DFT results

With r²SCAN, we obtain for Cu3Au4In in I4/mmm a volume of 15.7 Å³ per atom.

With HSE06, we obtain for Al$_{7}$La$_{24}$O$_{48}$Sb in Cm, no. 8 a volume of 15.7 Å³ per atom.